Computed values

At the DFT-PBEsol level, SnGeSi2O8 (Pm) shows an energy of formation of -2.2 eV/atom.
According to r2SCAN+rVV10, Hf5Fe4Pd (P4/mmm) (remark: doubtful: it includes the strain energy of another functional's geometry) has an energy of formation of -0.2 eV/atom.
According to r2SCAN+SOC, WIr$_{3}$ intermetallic (Pmmn, #59) (remark: doubtful: it includes the strain energy of another functional's geometry) has an energy of formation of -0.3 eV/atom.
At the PET-OMat-S (machine-learned potential) level, magnesium lanthanum nickel phosphide (MgLaNi$_{2}$P$_{2}$) (P$\bar{3}$m1, #164) shows an energy of formation of -0.9 eV/atom.
According to PET-OMat-S (machine-learned potential), Sc$_{4}$BiTe$_{2}$S (Pmmm, #47) has an energy of formation of -1.1 eV/atom.
According to DFT-HSE06, Cs$_{2}$GeI$_{4}$ (I4/mmm, #139) has an energy of formation of -1.2 eV/atom.
According to MS0, tetragonal DyAu2Al2 (P4/nmm) (remark: doubtful: it includes the strain energy of another functional's geometry) has an energy of formation of -0.9 eV/atom.
According to DFT (LDA), Ni6Ag2SnPb11 (Pm) (remark: doubtful: it includes the strain energy of another functional's geometry) has an energy of formation of 0.2 eV/atom.
At the MACE-MPA-0 (machine-learned potential) level, α-Li$_{2}$O shows an energy of formation of -1.9 eV/atom. When Li2O (Fm-3m) is measured, the formation enthalpy is -597.9 kJ/mol (cubic, 298.15 K).
According to DFT (LDA), a sheet of Sc2O2ClBr (Pmm2) (1 layer) (remark: doubtful: it includes the strain energy of another functional's geometry) has an energy of formation of -3.2 eV/atom.
At the MS-PBEl level, Pt7Pd2 (P-31m) (remark: doubtful: it includes the strain energy of another functional's geometry) shows an energy of formation of 0.0 eV/atom.
At the DFT-r2SCAN level, silver tin arsenide (AgSn$_{2}$As$_{3}$) (Cc, #9) shows an energy of formation of 0.0 eV/atom.
At the DFT-PBEsol level, CoPd$_{2}$Al$_{3}$ intermetallic (P4/mmm, #123) shows an energy of formation of -0.8 eV/atom.
At the r2SCAN+rVV10 level, La$_{3}$Au$_{3}$As$_{2}$PH$_{3}$ (R3, #146) shows an energy of formation of -0.9 eV/atom.
According to r2SCAN+D3(BJ), a two-dimensional structure of Sb$_{3}$Se$_{4}$ (R$\bar{3}$m, #166) (1L) has an energy of formation of -0.1 eV/atom.
At the r2SCAN+D3(BJ) level, AlGaSe2 (Cm) shows an energy of formation of -0.8 eV/atom.
According to MACE-MPA-0+D3(BJ) (machine-learned potential), CsKCdPb intermetallic (Ama2, #40) has an energy of formation of -0.1 eV/atom.
At the DFT-PBEsol level, Nb$_{12}$Ga$_{6}$BC$_{5}$ (P$\bar{3}$1m, #162) shows an energy of formation of -0.6 eV/atom.
At the MS1 level, InGaBP$_{3}$ (Cm, #8) (remark: doubtful: it includes the strain energy of another functional's geometry) shows an energy of formation of -0.2 eV/atom.
At the r2SCAN+rVV10 level, Co$_{3}$PdNi$_{4}$ intermetallic (R3m, #160) (remark: doubtful: it includes the strain energy of another functional's geometry) shows an energy of formation of 0.1 eV/atom.
According to SevenNet-0 (machine-learned potential), Cs$_{2}$BrClF$_{12}$ (R$\bar{3}$, #148) has an energy of formation of -1.4 eV/atom.
At the DFT-HSE06 level, CaIn2Te4 (I422) shows an energy of formation of -0.8 eV/atom.
At the DFT-HSE06 level, Fe$_{2}$PtNi intermetallic (I4/mmm, #139) (remark: doubtful: it includes the strain energy of another functional's geometry) shows an energy of formation of -0.4 eV/atom.
According to r2SCAN+D3(BJ), a two-dimensional structure of hafnium tin sulfide (HfSn$_{2}$S$_{6}$) (C2/m, #12) (1L) has an energy of formation of -0.9 eV/atom.